monoclinic Cu2GeO3 [Cc, #9] / HSE06 / total magnetic moment per atom: 0.00 Bohr magnetons per atom
rhombohedral Nb2Ti3Zn2N4 [R-3m, #166] / r2SCAN / total magnetic moment per atom: 0.00 Bohr magnetons per atom
tetragonal Ni2TmP2 [I4/mmm, #139] / r2SCAN (remark: 4f moments left out) / total magnetic moment per atom: 0.00 Bohr magnetons per atom
MnHPO3·H2O [Cc] / r2SCAN+U+rVV10 / total magnetic moment per atom: 0.00 Bohr magnetons per atom